Calculated properties

Crystal & Symmetry & Method & Result & experimental value \\
\hline
MnF2 & P21/c & r2SCAN+U & largest atomic moment 4.25 μB; magnetisation 0.00 T; lead of parallel spins over the best other order -14 meV per magnetic atom & MnF2 (rutile, P42/mnm): ordered moment = 5 μB (for Mn) \\
MgCo3Rh4 & No. 229 & r2SCAN meta-GGA & volume 13 Å³/atom & - \\
USb2O6 & No. 12 & DFT (PBE) & density 6.53 g/cm³; energy above competing phases -3 meV/atom; cohesive energy 5.46 eV/atom & - \\
KCuCl2 & No. 122 & DFT (PBE) & net moment 0.0 μB/atom & - \\